{"compound": "Cs₂Pb₂STe₂", "space_group": "C2/m, monoclinic", "method": "PBEsol", "hole mass (harmonic mean over directions) [m_e]": 1.118, "shear modulus (Hill average) [GPa]": 3.73, "Young's modulus (Hill average) [GPa]": 10.23, "Poisson's ratio (Hill average)": 0.373, "longitudinal speed of sound in a polycrystal [km/s]": 1.845}
{"compound": "A15 V₃Pt", "system": "vanadium-site hafnium (Hf_{V}), 1 out of 24", "method": "PBEsol", "lattice constant a [Å]": 4.782, "mean distance from the doped site to its 14 nearest neighbours [Å]": 2.833, "change in volume per atom [%]": 1.796}
{"compound": "cubic magnesium germanide", "system": "neutral antisite germanium on the magnesium sublattice (GeMg), 24-atom host supercell", "method": "r2SCAN", "mean outward shift of the defect site's first shell of neighbours [Å]": 0.014, "largest shift of a host atom [Å]": 0.014}
{"compound": "Mg₂Zn₂S₃Se", "space_group": "P4/mmm, tetragonal", "method": "r2SCAN", "density of states within about 0.4 eV of the Fermi level [states/eV per atom]": 0.114, "shear modulus (Hill average) [GPa]": 52.12, "Young's modulus (Hill average) [GPa]": 129.4, "elastic constant C11 [GPa]": 141.7, "elastic constant C12 [GPa]": 50.35, "elastic constant C13 [GPa]": 54.24}
{"compound": "Ba3LaS4", "space_group": "P2/c", "method": "r2SCAN", "lattice constant a [Å]": 7.701, "lattice constant b [Å]": 8.870, "lattice constant c [Å]": 7.641, "density [g/cm³]": 4.585, "mean distance to the nearest neighbour [Å]": 3.041, "β of the conventional cell [°]": 109.5}
{"compound": "SrCuCrS₃ (strontium copper chromium sulfide)", "space_group": "P2₁/m, monoclinic", "system": "neutral copper self-interstitial (Cuᵢ), 24-atom simulation cell, with respect to the elemental phases", "method": "HSE06", "remark": "doubtful: it includes the strain energy of another functional's geometry", "defect formation energy [eV]": 1.29}
{"compound": "PtPd₈Sn₂ intermetallic", "space_group": "Immm, orthorhombic", "method": "MACE-MPA-0 (machine-learned potential)", "bulk modulus [GPa]": 146}
{"compound": "CrFe₃Sb₄ (chromium iron antimonide)", "space_group": "P3̄m1, trigonal", "system": "(101̄0) surface, 3.4 Å thick", "method": "r2SCAN", "remark": "doubtful: it includes the strain energy of another functional's geometry", "surface energy [J/m²]": 0.70}
{"compound": "SrScP (strontium scandium phosphide)", "space_group": "P4/nmm, tetragonal", "system": "(100) surface, 4.2 Å thick", "method": "PBEsol", "density of states within about 0.2 eV of the Fermi level [states/eV per atom]": 1.084}
{"compound": "cadmium indium selenide", "space_group": "Fmm2, orthorhombic", "system": "indium-site tin (SnIn) (site 2 of 2), 1 out of 8", "method": "r2SCAN", "lattice constant a [Å]": 8.304, "lattice constant b [Å]": 8.298, "lattice constant c [Å]": 24.01, "mean distance from the doped site to its 4 nearest neighbours [Å]": 2.697, "change in volume per atom [%]": 1.060}
{"compound": "Nb₃MoRu₂ intermetallic", "space_group": "Cmmm, orthorhombic", "system": "(100) surface, 8.9 Å thick", "method": "r2SCAN", "mean distance to the nearest neighbour [Å]": 2.675, "distance between the film's outermost nuclei [Å]": 6.820, "shortest distance between two atoms [Å]": 2.574}
{"compound": "Zr₄RhGa intermetallic", "space_group": "I422, tetragonal", "system": "(100) surface, 13.3 Å thick", "method": "r2SCAN", "surface energy [J/m²]": 1.95}
{"compound": "ScAgSe₂ (scandium silver selenide)", "space_group": "P2₁2₁2₁, orthorhombic", "method": "MACE-MPA-0+D3(BJ) (machine-learned potential)", "energy of formation [eV per atom]": -1.12}
{"compound": "MgGa", "space_group": "Cmcm", "system": "(100) surface, 9.8 Å film", "method": "PBEsol", "surface energy [J/m²]": 0.85}
{"compound": "Al5AsP3Sb", "space_group": "Cm", "method": "r2SCAN", "density [g/cm³]": 3.130, "mean distance to the nearest neighbour [Å]": 2.409, "lattice constant a [Å]": 20.77, "lattice constant b [Å]": 3.992, "lattice constant c [Å]": 5.645, "β of the conventional cell [°]": 105.8}
{"compound": "Au₃InSbBi", "space_group": "P2₁/m, monoclinic", "system": "(100) surface, 14.8 Å thick", "method": "PBEsol", "surface energy [J/m²]": 0.52}
{"compound": "Y₄SnSiS₂", "space_group": "I4̄m2, tetragonal", "method": "RPA@r2SCAN", "energy of mixing from Y2SiS and Y2SnS in the I41/amd structure [meV/atom]": 17.43}
{"compound": "SrCaGe (strontium calcium germanide)", "space_group": "F4̄3m, cubic", "system": "(110) surface, 5.2 Å thick", "method": "r2SCAN", "ionization potential [eV]": 2.86}
{"compound": "YTe₂ (yttrium telluride)", "system": "thin (100)-oriented layer, roughly 11 Å in thickness, outermost Te sites occupied by Se", "method": "r2SCAN", "work function [eV]": 5.85}
{"compound": "Y₈CoIn₃ intermetallic", "space_group": "P6₃mc, hexagonal", "system": "neutral yttrium self-interstitial (Yᵢ), 24-atom host supercell", "method": "HSE06", "theoretical gap between filled and empty levels [eV]": 0.000}
{"compound": "CdGa₂Se₂Te₂", "space_group": "C2, monoclinic", "system": "tellurium-site arsenic (AsTe), 1 out of 10", "method": "revM11", "theoretical widest gap near the Fermi level [eV]": 5.839, "theoretical gap between filled and empty levels [eV]": 5.839, "net spin moment of the cell [μB]": 1, "largest spin moment on one atom [μB]": 0.407}
{"compound": "Sc₂AlN (scandium aluminum nitride)", "space_group": "P6₃/mmc, hexagonal", "method": "HSE06", "elastic constant C33 [GPa]": 244.3, "elastic constant C44 [GPa]": 84.39, "Poisson's ratio (Hill average)": 0.200}
{"compound": "GaAlGe (gallium aluminum germanide)", "space_group": "F4̄3m, cubic", "system": "(110) surface, 8.8 Å thick", "method": "mBEEF", "remark": "doubtful: it includes the strain energy of another functional's geometry", "surface energy [J/m²]": 0.74}
{"compound": "In₂Ga₂S₃Se", "system": "2D sheet", "method": "r2SCAN", "mean electron mass [electron masses]": 0.23}